* Rb2Zn3Se4 (Ibam): HSE06 mean atomic volume 27.8 Å³/atom
* LuAsO4 (I41/amd): a search for surface states (r2SCAN) calculated energy range of the band gap covered by surface states 0.48 eV, calculated in-gap extent of occupied surface states above the bulk VBM 0.48 eV, calculated intrusion of empty surface bands into the bulk gap 0.00 eV
* RhPdZnBi (Cmcm): PBEsol magnetic moment 0.00 μ_B/atom
* Sr3B2N4 (Pm-3m): r2SCAN calculated density 3.81 g/cc, decomposition energy ΔEd (compound minus competing phases) 6 meV/atom, cohesive energy per atom 5.38 eV per atom [measured: Sr3B2N4 (α, cubic, Im-3m): density = 3.8 g/cm³ (calculated from X-ray cell)]
* Ta2Nb3Te4 (C2/m): r2SCAN calculated density 8.89 g/cc, decomposition energy ΔEd (compound minus competing phases) 78 meV/atom, cohesive energy per atom 5.28 eV per atom, density of states at the Fermi level 0.23 per eV per atom
* PrAlO3 (R-3c): r2SCAN formation enthalpy -3.58 eV per atom
* Ni25RhPd5AuGe30BAs (Pm): r2SCAN formation enthalpy -0.25 eV per atom
* ScTa2C3 (C2/m): r2SCAN magnetic moment 0.00 μ_B/atom